Compound & Space group & Case & Functional & Remark & Result \\
\hline
BuOH adsorbed on hydroxylated α-Al2O3(0001), with 15.3 bridging OH per nm² & - & molecularly adsorbed at 0.73 per nm² & rev-vdW-DF2//r²SCAN+rVV10 & not checked against measurements & ΔE$_{ads}$ (negative means binding) -0.88 eV \\
clean (111) surface of iridium & - & Cl atom (bonded to 3 Ir of the surface) of reacted WCl6 (split into Cl5W (on Ir) and Cl (on Ir)), coverage 0.98 × 10¹⁴ cm⁻² & r²SCAN on r²SCAN+rVV10 geometries & other products may be lower & ground-state Bader charge of Cl -0.35 e; final-state Bader charge of Cl, including the core-hole charge 0.02 e; gain in QTAIM electron population of the adsorbate due to the core hole (exaggerates the charge transfer) 0.71 \\
gas-phase reaction InCl2(NH2) → InCl(NH2) + Cl & - & - & a collision-limit estimate on r²SCAN-D4//PBE0-D3(BJ) & not checked against measurements & log10 of the upper-bound first-order rate constant (s⁻¹) in the high-pressure limit at 200 °C -23.5; log10 of the upper-bound first-order rate constant (s⁻¹) in the high-pressure limit at 300 °C -16.4; log10 of the upper-bound first-order rate constant (s⁻¹) in the high-pressure limit at 400 °C -11.4 \\
the gas-phase reaction V(OEt)4 → V(OEt)3 + OEt & - & - & a collision-limit estimate on ωB97M-V//PBE0-D3(BJ) & not checked against measurements & log10 of the upper-bound first-order rate constant (s⁻¹) in the high-pressure limit at 200 °C -15.1; log10 of the upper-bound first-order rate constant (s⁻¹) in the high-pressure limit at 300 °C -8.8; log10 of the upper-bound first-order rate constant (s⁻¹) in the high-pressure limit at 400 °C -4.3 \\
amorphous Si$_3$N$_4$ with 4.3 NH$_2$ and 4.3 NH per 100 Å² of surface & - & reaction N-H* + AlHMe2 → N-AlHMe* + CH4 (AlHMe2 = hydridodimethylaluminium), surface cell area 1.16 nm², p = 10 Pa & transition-state theory on optB88-vdW//r²SCAN+rVV10 & r2SCAN+rVV10 missed its lab check on sticking probabilities; a higher saddle may lie on the way; its edge-sharing tetrahedra may be unusually reactive; one patch of a glass that a learned potential made; the slab has a lower form; with estimated vibrations & log10 of the net rate per site in s⁻¹ at 150 °C, for this reaction in the absence of competing ones -0.1; log10 of the net rate per site in s⁻¹ at 250 °C, for this reaction in the absence of competing ones 2.4; log10 of the net rate per site in s⁻¹ at 350 °C, for this reaction in the absence of competing ones 3.5; log10 of the net rate per site in s⁻¹ at 450 °C, for this reaction in the absence of competing ones 2.9 \\
bixbyite In2O3 & Ia-3 & Ru on In's site, on the 8a site with 6 O neighbours at a mean 2.18 Å & DFT-HSE06 & - & nearest-neighbour Ru–O distance, charge state +3 1.95 Å; displacement of Ru from the lattice site in charge state +3 0.01 Å; nearest-neighbour Ru–O distance, charge state +2 1.97 Å; displacement of Ru from the lattice site in charge state +2 0.00 Å; nearest-neighbour Ru–O distance, charge state +1 2.02 Å; displacement of Ru from the lattice site in charge state +1 0.00 Å \\
gaseous Ru(iPr-amd)2 & - & iPr-amd: N,N'-diisopropylacetamidinato & r²SCAN-D4//PBE0-D3(BJ) & - & ΔE(BS singlet − triplet) 30.6 kJ mol⁻¹ \\
T-phase (P42/nmc) ZrO$_2$ (112) film with 8 layers of metal ions and vacuum on both sides & - & indexed in a 3.6 × 3.6 × 5.2 Å basis, double-sided HF adsorption, 1 per side per 37 Å² cell & one-shot HSE06 on r²SCAN+rVV10 orbitals and geometries & not checked against measurements & E$_{rel}$ of the parent crystal (reference: bulk monoclinic P21/c) 96.6 meV per cation \\
HfSi & Pnma & (1 0 1)-oriented surface, outer planes as cut: Si/HfSi/Hf/Hf at depths of 0.0/0.4/1.5/1.9 Å, axes: 6.9 × 3.8 × 5.2 Å & RPBE//rev-vdW-DF2 & not checked against measurements & WF 4.51 eV \\
amorphous In-Ga-Zn-O (In:Ga:Zn = 1:1:2) & - & O atom (bonded to 2 In, 1 Ga and 1 Zn; 3.65 Å from the defect) at interstitial H (charge -1; as a hydroxyl; nearest metals Ga at 2.5 Å, Zn at 2.8 Å, In at 2.9 Å, Ga at 3.0 Å and Zn at 3.3 Å) & DFT-r2SCAN & such values missed their lab check; a learned potential made the glass; metals trap two of the electrons, and in HSE06 such forms are almost never as stable as charge +1; includes a lasting rearrangement of the glass & nuclear quadrupole coupling constant C_Q of ¹⁷O 1.55 MHz; η$_Q$ 0.88 \\
gas-phase dissociation TaMe → Ta + CH3 & - & - & r²SCAN-D4//ωB97X-D3(BJ) & not checked against measurements; an atom's spin-orbit lowering may be too small & BDE(0 K) 2.49 eV \\
the aqueous cleavage of the Si-Si bond of SiH(SiH3)2-SiH3 (a cluster model of silicon) by F⁻ & - & 3 further explicit waters, etchant at 1 mol/L, direct path with no adduct & ωB97M-V/SMD//B3LYP-D4 & this method missed its lab check & ΔG$_{RC}$ relative to isolated reactants (T = 25 °C) 28.9 kJ mol⁻¹; Gibbs energy of the first transition state relative to the separated reactants (Si-F forms, Si-O forms and Si-Si breaks, 25 °C) 115.1 kJ/mol; ΔG(separated reactants → intermediate) at 25 °C, with the bond cleaved and a new substituent on the central atom 106.4 kJ mol⁻¹; Gibbs free energy of the second transition state (H transfer) relative to the separated reactants at 25 °C 109.8 kJ mol⁻¹; Gibbs free energy of the product complex relative to the separated reactants at 25 °C -15.6 kJ mol⁻¹ \\